First-principles data

When the reaction Si-O + NH3 → Si-NH2 + H-O of one molecule with one Si-O bond in standard-density a-SiO2 network prepared by the bond-switch technique (at one 1.61 Å bond picked as typical, with the attacked Si bonded to 4 O, and the leaving O to 2 Si at an angle of 146° to the bond) is calculated with PBE0-D3(BJ) on r2SCAN+rVV10 geometries (remark: barely checked against measurements; the glass is a bond-switching model; other bonds change too; probably about 0.2 eV too low, to judge by coupled cluster on molecules; includes the molecule's move from another atom, where it may react more easily), the activation barrier (from the molecule's lowest state beside the bond) is 1.94 eV.

When the reaction H2S(g) → SH* + H* (dissociative adsorption) at the two atoms of one dimer (bare Si and bare Si) on Si(001)-(2×1) with all other surface sites capped by H (2.36 nm² cell) is calculated with RPBE//r2SCAN+rVV10 (remark: r2SCAN+rVV10 missed its lab check on barriers), the activation barrier (from the adsorbed state) is 0.06 eV, the transition-state energy (relative to the separated reactants) is -0.24 eV and the reverse barrier (from an intermediate) is 1.94 eV.